First-principles data

Formula, Case, Functional, Remark, net Mo deposition per ALD cycle at 100 °C [atoms/nm²], net Mo deposition per ALD cycle at 200 °C [atoms/nm²]
"thermal ALD of Mo on Mo(110) from MoH2(EtCp)2, then H2O", "doses: 10 Pa for 2 s then 100 Pa for 10 s, with 5 s purges", a mean-field microkinetic model on optB88-vdW//rev-vdW-DF2 (worse than guessing on published processes), "this model missed its lab check; the precursor already loosens a ligand as it lands; the model has no sink for the precursor's carbon, so any that stays limits growth; saturation is unsure, as dense layers rebuild the surface; no growth of Mo, with solid MoO2 favoured; that may be false, as this functional puts deposition too far uphill", 0.00, 0.00